MoRh2Al (P4/mmm)
functional: PET-MAD-S 1.6 (machine-learned potential)
E_form: -0.6 eV atom⁻¹

AgHf2W (#123)
functional: HSE06
cell volume per atom: 19 Å^3/atom

BaCdF4 (#36)
functional: PBEsol
calculated minimum direct energy gap: 4.211 eV

B6N5P (#25)
functional: SevenNet-0 (machine-learned potential)
compression modulus: 248 GPa

double perovskite Sr2AlTaO6 (Fm-3m)
functional: r²SCAN
calculated minimum direct energy gap: 4.184 eV

CCdN2 (#166)
functional: LDA
average DOS within approximately ±0.2 eV of the Fermi level: 0.200 states/eV per atom
mean Fermi velocity ⟨vF⟩: 3.757 10⁵ m/s

CdHg3STe3 (#38)
functional: r²SCAN
maximum first-shell bond length around sulfur: 2.637 Å

C4Hf3V (#47)
functional: PET-OMat-S (machine-learned potential)
compression modulus: 240 GPa

Al5AsN2P2 (#119)
functional: PET-MAD-S 1.6 (machine-learned potential)
softest optical mode frequency at q = 0 (negative if unstable): 90.17 cm^-1

Ir2O8TaV (#71)
functional: N12
magnetic moment: 0.0 μ_B/atom

CuIr3 (Cmmm), -1.2% uniaxial strain along [100]
functional: HSE06
remark: without LO-TO splitting
highest Γ-point phonon frequency: 234 cm^-1

KAgHfF6 (P312)
functional: r²SCAN
remark: doubtful: two programs disagree under PBEsol
c: 5.215 Å